Calculated properties

According to ωB97M-V/SMD//B3LYP-D4, the aqueous oxidation of the Si-Si bond of SiH(NH2)2-SiH3 (a cluster model of silicon-rich nitride) by H2O2 (3 further explicit waters, etchant at 1 mol/L, multistep oxidation) (remark: this method missed its lab check; no saddle was found, so a constrained structure stands in for it) has an electronic energy of the first transition state relative to the separated reactants (Si-O forms) of 5.8 kJ/mol.
According to HSE06 ΔSCF on r2SCAN+rVV10 geometries, a surface In atom (bonded to 5 O, and to Cl of the adsorbate; 1.6 Å below the adsorbate-free surface's top heavy atom) beside reacted HCl (split into Cl (on In) and H (on O)) on fluorinated bixbyite In2O3(111) at a bridging F coverage of 3.4 nm⁻² (0.56 nm⁻² coverage) (remark: its lab check passed, but had no case like this; other products may be lower) has a core-level In 3d5/2 binding-energy shift (relative to the substrate's own line) of 0.95 eV.
According to r²SCAN, SiO2 (space group P4_12_12) (low cristobalite, [110] uniaxial tensile loading, transverse and shear stresses relaxed) (remark: the structure may change to another form before the highest stress; past the first instability in r2SCAN) has a distance between the Si-O neighbours that the load stretches most (at 37.5% tensile strain) of 1.686 Å, a distance between the Si-O neighbours that the load stretches most (at 40% tensile strain) of 1.698 Å, a distance between the Si-O neighbours that the load stretches most (at 42.5% tensile strain) of 1.710 Å, a distance between the Si-O neighbours that the load stretches most (at 45% tensile strain) of 1.723 Å, a distance between the Si-O neighbours that the load stretches most (at 47.5% tensile strain) of 1.738 Å and a distance between the Si-O neighbours that the load stretches most (at 50% tensile strain) of 1.752 Å.
At the ωB97M-V/C-PCM//B3LYP-D4 level, the aqueous cleavage of the Si-Ge bond of Si(GeH3)3-GeH3 (a cluster model of SiGe) by water (helped by NH3) (3 further explicit waters, etchant at 1 mol/L, associative path) (remark: this method missed its lab check; the change with temperature is unreliable; ωB97M-V's barriers for Ge and SiGe are far above those from measured etch rates) shows a log10 of the Eyring rate per bond in s⁻¹ (80 °C, 1 mol/L of etchant) of -2.0.
At the r2SCAN ΔSCF on r2SCAN+rVV10 geometries level, a C atom (bonded to N and 3 C; C-N 1.50 Å, C-C 1.52 to 1.53 Å) of intact adsorbed Mo(NtBu)2(NMe2)2 on bare Ru(0001) (coverage 0.63 per nm²) (remark: its lab check passed, but had no case like this; partly dissociated, with a bond stretched by over 18%) shows a core-level C 1s binding energy (from the Fermi level, calibrated to one measured line) of 285.62 eV.
According to optB88-vdW//rev-vdW-DF2, RhCl(PF3)2* on Rh(100) (remark: the same calculation in rev-vdW-DF2 missed its lab check; a bond is so stretched that an adsorbate may be little more than its pieces; some starts fell apart, so it may be short-lived) has an adsorption energy (negative if bound) of -4.00 eV and a formation energy (against Rh(s), HCl(g), HF(g), PH3(g) and H2(g)) of -7.02 eV.
According to r2SCAN+rVV10, iPrOH adsorbed on GaN(0001), with OH on three in four of the top Ga atoms and H2O on the rest (coverage 0.95 per nm², intact) (remark: not checked against measurements; the slab has an unscreened polarization field; the surface is metastable, as it has a lower form) has an adsorption energy (negative if bound) of -0.91 eV.
According to r2SCAN+rVV10//rev-vdW-DF2, the reaction H2* + Cl* → HCl* + H* on Si-terminated Mo3Si(110) precovered with 8.9 Cl per nm² (A = 1.35 nm²) (remark: the same calculation in rev-vdW-DF2 missed its lab check on clean surfaces' barriers; the layer rearranges into a higher form than its reference, and a lower one may exist; the barrier may be too low, as DFT didn't follow the whole path) has an activation barrier from the separately adsorbed reactants of 0.87 eV and a reverse activation barrier from the separately adsorbed products of 1.60 eV.
At the optB88-vdW//rev-vdW-DF2 level, η2-CuAl(001) (Al/Cu-terminated, axes b < c < a) with a NH2 adlayer (A = 1.23 nm²) (remark: not checked against measurements) shows a mean formation energy per adsorbate (0.8 per nm², against NH3(g) and H2(g)) of -1.37 eV.
According to r2SCAN+rVV10, the reaction B-O + H2 → B-H + H-O of one molecule with one B-O bond in Si30B8O72 model of borosilicate glass with four B for every 15 Si (one B–O site (1.37 Å) chosen for a low transition state, B attacked and bonded to 3 O, O leaving and bonded to 1 B and 1 Si at 124° to the bond, at the saddle point of the reaction) (remark: the glass is a bond-switching model) has a Bader charge of the attacked B of 2.37 e, a Bader charge of the leaving O of -1.50 e, a Bader charge of the molecule's attacking H of -0.51 e and a Bader charge of the transferred H of 0.48 e.
According to r²SCAN, V_O+F near the interface of the Al-doped HfO2/SiO2 stack on Si(001) (0.5 Å into the amorphous SiO2 from interface 2, the first interface of SiO2 with HfO2) (remark: one site in one model; includes a wider rearrangement of the stack; not checked against measurements) has a binding energy (positive if bound) relative to a free F atom (charge +1 before and after) of 7.79 eV and a binding energy (positive if bound) relative to a free F atom (Fermi level at the VBM of Si) of 5.60 eV.
According to r²SCAN, an O vacancy with added N near the interface of amorphous SiO2 on amorphous InGaZnO4 (model 2) (1.2 Å into the amorphous InGaZnO4 from interface 1) (remark: one site in one model; the defect moves or rebonds away from this site; a nearby site is lower; a lower state of another sort isn't counted; a lower structure may be missing; an unsure charge correction; its depth differs with its charge; not checked against measurements) has a passivation reaction energy (negative if exothermic) exchanging atoms with N2 molecules (Fermi level at mid-gap of amorphous InGaZnO4) of 1.13 eV and a passivation reaction energy (negative if exothermic) from NH3, releasing 3/2 H2 (Fermi level at mid-gap of amorphous InGaZnO4) of 2.12 eV.
According to r²SCAN, a nearest-neighbor Zr(Hf)–Si(Hf) pair in monoclinic HfO2 (charge -1, C1 symmetry, local vibrational mode: the 2nd highest of 2, mainly a stretch of O-Si) (remark: its lab check passed, but had no case like this; may lie within the host's longitudinal optical band) has an isotope shift of the harmonic wavenumber (³⁰Si in place of ²⁸Si at the defect's Si) of -5.6 cm-1.
According to ωB97M-V/SMD//B3LYP-D4, H3PO4-mediated Si–N bond scission in the SiBN model cluster SiF3-NHBH2 in water (plus 3 explicit H2O, etchant conc. 1 M, proceeding associatively) (remark: this method missed its lab check; the change with temperature is unreliable; ωB97M-V's Si-N barriers are far below those from measured etch rates) has a Gibbs energy barrier at 80 °C (largest rise from the reactants or any minimum reached first) of 73.6 kJ/mol, a log10 of the Eyring rate per bond in s⁻¹ (80 °C, 1 mol/L of etchant) of 2.0, a Gibbs energy barrier at 160 °C (largest rise from the reactants or any minimum reached first) of 90.3 kJ/mol and a log10 of the Eyring rate per bond in s⁻¹ (160 °C, 1 mol/L of etchant) of 2.1.
According to DD-PBE0 on HSE06 geometries, Ga on Mg's site next to Ga on Mg's site in MgO (space group Fm-3m) (charge -1, spin 1/2, about C2h symmetry, nucleus: O with 5 Mg at 2.07 to 2.14 Å and 1 Ga at 2.16 Å, 2.16 Å from the atom with the most spin, mean of 2 alike) (remark: this charge is never the stable one) has an isotropic ¹⁷O hyperfine coupling a of -52.1 MHz, an axial ¹⁷O hyperfine coupling b (A∥ = a + 2b) of -6.33 MHz, a quadrupole coupling eQVzz/h of ¹⁷O of -1.27 MHz and a net spin on the atom (in its Voronoi cell) of 0.041 electrons.
According to ωB97X-D3(BJ), the association complex formed by ScBr3 and BCl3 in the gas phase before they exchange ligands to yield ScBr2Cl and BBrCl2 (spin singlet) has a Sc-Br distance (bond that the reaction breaks) of 2.44 Å, a Sc-Br Mayer bond order (bond that the reaction breaks) of 1.01, a B-Cl distance (bond that the reaction breaks) of 1.81 Å, a B-Cl Mayer bond order (bond that the reaction breaks) of 1.04, a Sc-Cl distance (bond that the reaction forms) of 2.61 Å and a Sc-Cl Mayer bond order (bond that the reaction forms) of 0.40.
According to RPBE, grain boundary diffusion of Si in bcc Mo along the Σ5(210)[001] symmetric tilt boundary (remark: the same calculation in r2SCAN missed its lab check) has an activation energy including any defect formation (along [001]) of 2.61 eV.
At the rev-vdW-DF2 level, the dissociation of adsorbed CH2N to adsorbed CH2 and N on Sc/Si-terminated ScSi(010) (unit cell with c < a < b) (remark: not checked against measurements) shows a reaction energy (each species adsorbed separately) of 0.17 eV.
At the HSE06 on r2SCAN geometries level, an O atom (bonded to 1 In and 2 Ga; 3.85 Å from the defect) at an O vacancy (charge +2; the missing O was bonded to 1 In and 2 Ga; nearest metals Ga at 2.1 Å, Ga at 2.4 Å, In at 2.5 Å, Ga at 3.6 Å and Ga at 3.6 Å) in amorphous In-Ga oxide (In:Ga = 1:5) (remark: such values missed their lab check; a learned potential made the glass; includes a lasting rearrangement of the glass) shows a quadrupole coupling C_Q of ¹⁷O of 4.87 MHz.
According to RPBE//rev-vdW-DF2, the reaction Al(C2H5)(EtCp)* → Al(C2H5)* + (EtCp)* on Al-terminated Ni2Al3(10-11) (remark: an adsorbate's ring lies on the surface, and has nearly left its metal; the saddle has no imaginary mode on a rigid slab; the barrier may be too low, as DFT didn't follow the whole path; the top lies below the separated reactants or products) has an activation barrier from the adsorbed reactant of -0.01 eV.
According to CCSD(T)//ωB97X-D3(BJ), vapor-phase GeCl3(OSiH3) splitting into neutral GeCl3 and SiH3O fragments (remark: not checked against measurements) has a bond dissociation energy at 0 K of 4.53 eV.
At the rev-vdW-DF2 level, an ordered monolayer of the carboxylic acid C12H22O2 (R-COOH → RCOO* + H*, R = undec-10-enyl, H* on a surface anion) on uncoated rutile-phase SnO2(110) (remark: not checked against measurements; sensitive to the slab's thickness; a small difference, which magnifies errors) shows a reaction energy per added molecule (on going from 2.33 to 3.11 per nm², negative if favourable) of -2.5 eV.
At the binary-encounter-Bethe (BEB) theory on G0W0 levels//ωB97X-D3(BJ) level, gaseous Ru(NH2)(hfac)(CO)2 (name: amidodicarbonyl(hexafluoroacetylacetonato)ruthenium) (remark: not checked against measurements) shows a total electron-impact ionization cross section at 70 eV of 31.0 Å², a total electron-impact ionization cross section at 100 eV of 32.1 Å², a total electron-impact ionization cross section at 200 eV of 28.1 Å², a total electron-impact ionization cross section at 500 eV of 17.9 Å² and a total electron-impact ionization cross section at 1000 eV of 11.2 Å².
According to optB88-vdW//rev-vdW-DF2, the reaction SiCl* → Cl* + Si* on Si-terminated NiSi2(111) precovered with 15.6 Si per nm² (A = 1.15 nm²) (remark: the same calculation in rev-vdW-DF2 missed its lab check on clean surfaces' barriers; the barrier may be too high, as the path starts above the reactants' lowest state) has an energy of the transition state less that on the clean surface, both relative to the gas of 0.86 eV.